amorphous SiO2 surface with Si-CH3 species at an areal density of 4.1 nm⁻², C atom (in C4F5; bonded to 2 F and C, and to C of the surface) of reacted hexafluorobutadiene (split into C5H3F5 (with CH3 from the slab, with no bond to the surface) and F (on Si)), adsorbed at an areal density of 0.69/nm²; HSE06 ΔSCF on r²SCAN+rVV10 geometries (remark: its lab check passed, but had no case like this; one small patch, and a learned potential made the glass; other products may be lower); C 1s BE (vs. E_vac of the adsorbate-free surface, one-point calibration to experiment): 295.92 eV